First-principles data

| Compound | System | Method | Remark | Zinc-67 quadrupolar coupling C_Q [MHz] | Quadrupolar asymmetry parameter ηQ |
|---|---|---|---|---|---|
| InGaZnO4 (amorphous, low density, 5.24 g/cm³) | Zn atom (bonded to 5 O; to 4 O without the defect; 2.76 Å from the defect) at interstitial H (charge +1; as a hydroxyl; nearest metals Ga at 2.3 Å, Zn at 2.6 Å, Zn at 2.8 Å, Ga at 3.3 Å and In at 3.5 Å) | r²SCAN | such values missed their lab check; a learned potential made the glass | 8.6 | 0.51 |